compound & space group & case & method & result \\
\hline
iron(IV) fluoride (FeF$_4$) & I4$_1$/amd, tetragonal & - & r2SCAN+U & calculated density 3.15 g/cc; energy relative to competing phases 4 meV/atom \\
TaZn$_3$ & Fm-3m, cubic & NM calculation & r2SCAN meta-GGA & calculated density 10.47 g/cc; cohesive energy of the solid 2.80 eV per atom; Fermi-level density of states 0.799 per eV per atom \\